Simulation summary

We ran DFT (r2SCAN) on monoclinic C2N2S2Zn in C2/c, no. 15 and found that its formation energy per atom is 0.0 eV atom⁻¹.
We ran hybrid DFT (HSE06) on Ti2S in P63/mmc and found that its formation energy per atom is -1.1 eV atom⁻¹.
When tetragonal BiMgZr in P4/nmm, no. 129 is calculated with DFT (r2SCAN), the formation energy per atom is -0.4 eV atom⁻¹.
When orthorhombic ordered PbCdS1.5Se0.5 in Pmm2, no. 25 is calculated with DFT (r2SCAN), the formation energy per atom is -0.6 eV atom⁻¹.